trigonal In3NPAs (P3m1, no. 156), -0.75% axial strain in the [0001] direction / GGA-PBE / electronic density of states near the Fermi level (within about 0.2 eV): 0.124 states/eV per atom / strain energy E_s: 0.519 meV per atom / uniaxial stress (+ tensile, − compressive): -0.793 GPa